Simulation summary

W2IrRh(100) surface (space group I4/mmm), slab thickness = 5.8 Å
functional: BLYP
calculated band gap: 0.00 eV

Ru4PdSi5 (space group P4/mmm), (110) surface, 6.2 Å film
functional: DFT (PBEsol)
specific surface energy: 1.65 J m⁻²

Ni2AgAl3 (space group P4/mmm)
functional: DFT (PBEsol)
compression modulus: 144 GPa

Y3SnTe2 (space group Immm)
functional: AM05
density of states N(E) averaged over approximately EF ± 0.4 eV: 0.334 states/eV per atom

MgRh6Si4 (space group P-6m2)
functional: r2SCAN+SOC
density of states N(E) averaged over approximately EF ± 0.4 eV: 0.363 states/eV per atom

InGaSeTe (space group P63mc)
functional: PET-MAD-S 1.6+D3(BJ) (machine-learned potential)
compression modulus: 27 GPa

ordered Ga0.5Al0.5As0.25Sb0.75 (space group Cm)
functional: r2SCAN meta-GGA
volume per atom: 27.7 Å³/atom

Au3Mg4 (space group Fmmm)
functional: HSE06 hybrid DFT
density of states N(E) averaged over approximately EF ± 0.4 eV: 0.278 states/eV per atom

HfTi2NbN4 (space group P4mm), boron substituting for nitrogen (B_N) (next to 1 Hf, 4 Nb and 1 Ti), 1 in every 16 substituted
functional: HSE06 hybrid DFT
remark: doubtful
substitution energy: 0.99 eV

ZnPS3 (space group R-3), atomically thin sheet, 2-layer
functional: HSE06+D3
average nearest-neighbour interatomic distance: 2.126 angstrom
out-of-plane distance between the outermost atoms: 9.822 angstrom
average interlayer spacing: 6.619 angstrom

IrPdCuGa(110) surface (space group F-43m), slab thickness = 4.2 Å
functional: r2SCAN+SOC
remark: doubtful: it includes the strain energy of another functional's geometry
specific surface energy: 1.71 J m⁻²

CaAgF3(11-20) surface (space group R3c), slab thickness = 8.9 Å
functional: r2SCAN meta-GGA
IP: 6.05 eV

Ni6In2N (space group P4/mmm), neutral vacancy on the indium sublattice (V_In), relative to the pure elements, supercell of 36 atoms
functional: r2SCAN meta-GGA
defect formation enthalpy ΔHf: 2.13 eV

Mn2Co3Al (space group Cmmm)
functional: MACE-MPA-0 (machine-learned potential)
heat of formation: -0.23 eV/atom

CoCu2Al4 (space group Cm)
functional: PBEsol+SOC
density of states N(E) averaged over approximately EF ± 0.2 eV: 0.362 states/eV per atom

wurtzstannite copper zinc germanium sulfide, lead substituting for copper (Pb_Cu), 1 in every 8 substituted
functional: HSE06 hybrid DFT
remark: doubtful: a missing or small moment may come from starting with too little spin, or none
calculated largest Eg near the Fermi energy: 1.298 eV
calculated gap between the highest occupied and lowest unoccupied levels: 0.000 eV
experiment: undoped Cu2ZnGeS4 (orthorhombic, Pmn21): band gap 2.04 eV